Compound & System & Method & Remark & s-orbital spin population in the atom's PAW sphere [electrons] & Atomic p spin population (PAW sphere) [electrons] & net spin of d character in the atom's projector augmented-wave sphere [electrons] \\
\hline
a-InGaZnO$_{4}$ (low density, 5.24 g/cc) & In atom (neighbours O at 2.06, 2.07, 2.16, 2.17 and 2.25 Å; nearest metal Ga at 2.91 Å; 6.5 Å from the defect) at an O vacancy (charge +1; the missing O was bonded to 2 In and 1 Ga; nearest metals In at 2.4 Å, In at 2.5 Å, Ga at 3.1 Å, Ga at 3.1 Å and In at 3.5 Å) & HSE06 on r2SCAN geometries & a learned potential made the glass; this form is never the stable one in HSE06 & 0.004 & 0.002 & 0.000 \\